CsW3Cl9 (space group P-3) / PBEsol (remark: doubtful: the average over energy may be far from the value at the Fermi level itself, and can even change the other way) / density of states N(E) averaged over approximately E_F ± 0.4 eV: 0.413 states/eV per atom
ZnSnN2 (space group P3m1, #156) / PBEsol / mass per unit volume: 6.510 g/cm³ / avg. NN distance r_NN: 2.039 Å / cell length a: 3.381 Å / unit-cell parameter c: 5.463 Å / average first-shell bond length around the Sn site: 2.022 Å